Computed values

compound, space group, system, theory, remark, result
NiSiP2, P3m1, "Ge substituting for Si, 1 in 9", PET-OMAD-S (machine-learned potential), -, ΔE_sub 0.36 eV
LaPtAl, Pnma, "point defect Ir_{Pt}, 1-in-8 replacement", r2SCAN+SOC, -, electronic density of states near the Fermi level (within about 0.4 eV) 0.453 states/eV per atom
Sc3In2GaN6, Pm, "Zr substituting for Sc (site 3 of 3), 1 in 12", HSE, doubtful: it includes the strain energy of another functional's geometry, ΔE_sub 0.89 eV
EuZnCuGa2, I212121, -, PET-OMat-S (machine-learned potential), -, Hill-averaged shear modulus GH 28.04 GPa; isotropic Young's modulus in the Voigt–Reuss–Hill (VRH) scheme 73.04 GPa; maximum phonon frequency at Γ (simulation cell) 227.7 cm-1; EuCu2Ga2–EuZn2Ga2 mixing energy (P4/nmm endmembers as reference) 2.882 meV per atom; ν_VRH 0.302; longitudinal acoustic velocity (polycrystalline average) 3.684 km s⁻¹
Mo3InS3 (0001) surface, P63/m, d_slab = 11.1 Å, LDA, "doubtful: the cells may differ in a second way, such as a distortion that only some of them made, so their differences needn't come from the stated change", WF 4.82 eV
Hf3Pd4Bi2Sb2, Fmm2, "neutral point defect v_{Pd}, periodic cell with 33 atoms", GGA-PBEsol, -, theoretical energy separation between the highest filled and lowest empty states 0.000 eV
ZrTe, -, "point defect Br_{Te} in a sheet, 1-in-18 replacement", GGA-PBEsol, doubtful, WF 3.61 eV
Ba2UNiO6, Fm-3m, -, HISS, -, theoretical energy band gap 4.33 eV